{"formula": "Sr5Fe6O18", "sg": "P-6m2", "xc": "DFT (r2SCAN)", "net moment [μB per atom]": 0.00}
{"formula": "BaCd2(PO4)2", "sg": "R-3", "xc": "DFT (r2SCAN)", "volume [Å³ per atom]": 13.2}